DFT results

According to r²SCAN+rVV10, ThFe2Si2 (space group I4/mmm) (-1.2% uniaxial strain along [100]) has a density of states within about 0.2 eV of the Fermi energy of 0.602 states/eV per atom.
According to GGA-PBEsol, ordered Sc0.5Al0.5N (space group Pca2_1, No. 29) has a CBM effective mass of 0.81 m_0.